Computed values

gas-phase dissociative electron attachment e⁻ + Si(iPr)Cl3 → Si(iPr)Cl2 + Cl⁻ by PBE0-D3(BJ)//ωB97X-D3(BJ) (remark: not checked against measurements) → thermodynamic energy threshold E_thr at 0 K 1.17 eV
a-SiO₂ slab with 4.1 surface OH per nm², TiCl4 adsorbed on a full inhibitor layer of acetic acid (bound by AcOH + OH* → C2H3O2* + H2O; 3.4 per nm²), less one molecule per cell,, supercell area of 1.45 nm² by transition-state theory on ωB97M-V//r2SCAN+rVV10 (remark: not checked against measurements; one patch of a glass that a learned potential made; the slab has a lower form; with estimated vibrations) → molecular desorption activation energy from the local Arrhenius slope at 250 °C 0.89 eV, common logarithm of k_des in s⁻¹ for the molecularly adsorbed species leaving intact at 150 °C 6.3, common logarithm of k_des in s⁻¹ for the molecularly adsorbed species leaving intact at 250 °C 8.4, common logarithm of k_des in s⁻¹ for the molecularly adsorbed species leaving intact at 350 °C 9.7
SiH₂F on the Mo/Si-terminated (110) surface of tetragonal MoSi₂ by rev-vdW-DF2 → shortest adsorbate-surface Si-Si bond length 2.33 Å, shortest adsorbate-to-substrate Si–Mo bond distance 2.57 Å, shortest adsorbate-to-substrate H–Mo bond distance 1.84 Å, d_F–Si of the adsorbed species 1.63 Å, longest Si-H bond length in the adsorbate 1.70 Å
GaN (gallium nitride), O_N-V_Ga, charge -1, spin 1/2, about C1 symmetry, nucleus: N with 4 Ga at 1.95 to 1.96 Å, 2.98 Å from the atom with the most spin by HSE06 → smallest-magnitude principal value of the ¹⁴N hyperfine tensor 2.18 MHz, intermediate-magnitude principal value of the ¹⁴N hyperfine tensor 2.19 MHz, largest-magnitude principal value of the ¹⁴N hyperfine tensor 8.52 MHz, part of the ¹⁴N hyperfine constant a_iso due to core-electron spin polarization -2.00 MHz
V_O–H complex with a single H in low-density a-InGaZnO₄ (density 5.24 g/cm³), mean over sites, EF = Ec, versus ½O₂ and ½H₂ by HISS (remark: a learned potential made the glass; not checked against measurements; some of its traps are shallow in r2SCAN, and may ionise in a larger cell) → defect formation energy, q = -1 4.30 eV
CH₃CH(CH₂)NC(CH₃)NCH(CH₃)CH₃* dissociation to CH₃CH(CH₃)NC(CH₃)NC(CH₂)CH₃* + H* on the CoSi(100) surface exposing both Co and Si by RPBE//rev-vdW-DF2 (remark: the barrier may be too low, as DFT didn't follow the whole path) → intrinsic activation energy of the surface step, from the adsorbed reactant 0.91 eV
gaseous ZnMeEt, name: ethyl(methyl)zinc by B2GP-PLYP-D3(BJ)//ωB97X-D3(BJ) → VIE 8.93 eV
SiO₂/Si₀.₇₅Ge₀.₂₅(001) strained to Si, Si dangling bond (backed by two Si and one Ge, a model of the Pb1 centre) (charge 0; spin moment 1 μB; 1.0 Å into the Si0.75Ge0.25 from the interface; nearest its centre are Si at 0.0 Å, Si at 2.3 Å and Si at 2.3 Å) in a stack by PBEsol on HSE06 geometries (remark: atoms' shifts narrowly missed their lab check; one small model of the interface; the alloy is an ordered stand-in) → defect-induced Si 2p BE shift in the initial-state approximation (one atom, 3.5 Å from the defect center) 0.05 eV, defect-induced O 1s BE shift in the initial-state approximation (one atom, 3.6 Å from the defect center) 0.02 eV, defect-induced Si 2p BE shift in the initial-state approximation (one atom, 3.6 Å from the defect center) 0.03 eV, defect-induced Si 2p BE shift in the initial-state approximation (one atom, 3.7 Å from the defect center) -0.02 eV, defect-induced Si 2p core-level binding energy shift (initial-state approximation, mean of 2 atoms at 3.9 Å from the defect centre) -0.01 eV, defect-induced O 1s BE shift in the initial-state approximation (one atom, 3.9 Å from the defect center) -0.01 eV
amorphous In-Ga-Zn-O (In:Ga:Zn = 1:3:2), Ga atom (bonded to 5 O; 2.76 Å from the defect) at interstitial H (charge +1; as a hydroxyl; nearest metals Zn at 2.4 Å, Zn at 2.5 Å, Ga at 2.6 Å, Zn at 2.7 Å and In at 2.7 Å) by LAK on r2SCAN geometries (remark: such values missed their lab check; a learned potential made the glass) → ⁷¹Ga C_Q 16.6 MHz
non-crystalline In-Zn oxide of metal composition In:Zn = 1:1, O atom (bonded to 2 In and 1 Zn; to 3 In and 1 Zn without the defect; 3.85 Å from the defect) at an O vacancy holding two H (charge 0; as two H on metals; the missing O was bonded to 2 In and 1 Zn; nearest metals Zn at 1.9 Å, In at 2.0 Å, In at 2.1 Å, In at 3.1 Å and In at 3.4 Å) by HSE06 on r2SCAN geometries (remark: such values missed their lab check; a learned potential made the glass; includes a lasting rearrangement of the glass) → NQCC C_Q for ¹⁷O -3.62 MHz
zero-bias MIM junction of FE Hf₀.₅Zr₀.₅O₂(001) (Pca2_1) with W(110) on both sides, 8 cation planes thick, ordered alloy, bcc W strained to fit the film, abrupt single-domain model, polarization counted from cubic fluorite, with 1/2 O removed for each outermost cation at its top interface, at the top electrode by r2SCAN+rVV10 (remark: this method missed its lab check; includes any change in the interface's bonding) → Φn(P away from electrode) − Φn(P toward electrode) 0.56 eV, electron barrier for polarization away from the electrode minus that for polarization toward it, with the difference scaled to a thick film 0.56 eV, λ_eff of the electrode/film interface 0.045 Å
bixbyite indium oxide, Cl_O center, N_defect = 1e20 cm^-3, charge state +1, free-carrier scattering omitted by r2SCAN + T-matrix and Boltzmann transport (remark: this method missed its lab check on dopants that give free carriers; the defect's scattering is probably a little low) → mean defect-induced phonon scattering rate at 0.5 THz 0.019 ns⁻¹, mean defect-induced phonon scattering rate at 1 THz 0.32 ns⁻¹, mean defect-induced phonon scattering rate at 1.5 THz 2.3 ns⁻¹, mean defect-induced phonon scattering rate at 2 THz 16 ns⁻¹, mean defect-induced phonon scattering rate at 3 THz 49 ns⁻¹, mean defect-induced phonon scattering rate at 4 THz 45 ns⁻¹
oxidative attack of aqueous HO₂⁻ on the Si–Sn bond of the Si(OH)₃–SnH₃ cluster model of SiGeSn, 3 extra explicit H2O, [etchant] = 1 M, multistep oxidation pathway by B3LYP-D4/C-PCM (remark: this method missed its lab check) → Gibbs free energy increase at 25 °C between the two points that define the ωB97M-V barrier 52.4 kJ mol⁻¹
bare Ru(0001), reaction Hf(NO3)4 → HfN4O12* (with its ring open) at a full inhibitor layer of aniline (bound by aniline → C6H6N* + ½ H2; 1.9 per nm²), less one molecule per cell,, 1.57 nm² cell by rev-vdW-DF2//r2SCAN+rVV10 (remark: not checked against measurements; other bonds change too) → ΔE, separated reactants → adsorbed products -6.77 eV
the gas-phase dissociative ionization e⁻ + MoCpH(CO)2 → MoCp(CO)2 + H⁺ + 2 e⁻ by r2SCAN-D4//ωB97X-D3(BJ) (remark: not checked against measurements; a ground state's spin is unsure) → thermodynamic energy threshold E_thr at 0 K 16.28 eV
the gas-phase dissociative ionization e⁻ + NbF2Cl → NbFCl + F⁺ + 2 e⁻ by ωB97M-V//ωB97X-D3(BJ) (remark: not checked against measurements) → thermodynamic energy threshold E_thr at 0 K 23.35 eV
solid Co(C15H27Si)(C6H10) (C15H27Si has SMILES Cc1c(C)c([Si](C)(C)C(C)(C)C)[c-](C)c1C, C6H10 has SMILES C=C(C)C(=C)C), molecular solid, P1̄, 2 f.u. per primitive cell, assumed isostructural with the rhodium analogue by r2SCAN-D4//rev-vdW-DF2 (remark: the same calculation in rev-vdW-DF2 missed its lab check on differences between like compounds) → static energy of sublimation ΔE_sub, phonons and molecular vibrations excluded 111.2 kJ mol⁻¹, Δ_subH at 298 K (approximated by static Δ_subE − 2RT) 106.2 kJ mol⁻¹, dispersion component (D4) of the static energy of sublimation 78.4 kJ mol⁻¹
surface reaction CH₃CCHCH* → CH₂CCHCH* + H* on the Si-terminated PtSi(011) surface (axes b < a < c) by RPBE//rev-vdW-DF2 → intrinsic activation energy of the surface step, from the adsorbed reactant 1.29 eV
Mg₂Ru₅B₄ [Pbam], r2SCAN-relaxed structure, c < a < b by r²SCAN → ⟨vF⟩ 3.61 ×10⁵ m/s
the gas-phase reaction InH2(OH) → InH2 + OH by a collision-limit estimate on r2SCAN-D4//PBE0-D3(BJ) (remark: not checked against measurements) → upper bound on log10(k∞/s⁻¹) at 200 °C -24.0, upper bound on log10(k∞/s⁻¹) at 300 °C -16.9, upper bound on log10(k∞/s⁻¹) at 400 °C -11.8
GaAs:Be (F-43m, N_Be = 8.1×10²⁰ cm⁻³, 3.7% of Ga sites), periodically repeated neutral dopants, lattice constants fixed at the undoped r2SCAN values, no SOC by HSE06 on r2SCAN geometries (remark: not checked against measurements) → depth of the Fermi level below the VBM (pristine host, same hole density, compensating jellium) 0.264 eV
a free-standing (-111) film of 5 cation layers cut from monoclinic (P21/c) HfO2, with 6 H2O taken up on each face per 44 Å² cell by LDA on r2SCAN+rVV10 geometries (remark: not checked against measurements; some molecules are loosely bound and turn easily; sensitive to the arrangement of H) → magnitude of the vacuum potential step across the slab 0.01 eV
one silver atom incorporated on the aluminum sublattice of IrAl at 4.4 Å below the Al/Ir-terminated (110) face by rev-vdW-DF2 (remark: this method missed its lab check on pure metals) → Ag-for-Al substitution energy vs. solid silver and aluminum 3.33 eV
Si(001)-(2×1) with all other surface sites capped by H, reaction GeH4(g) → GeH3* + H* (dissociative adsorption) at the two atoms of one dimer (bare Ge and bare Ge), surface supercell of 2.36 nm² by r2SCAN+rVV10 → Ge-Ge internuclear distance across the new bond in the optimized product structure 2.42 Å, H–Ge distance for the bond formed in the reaction, in the product 1.54 Å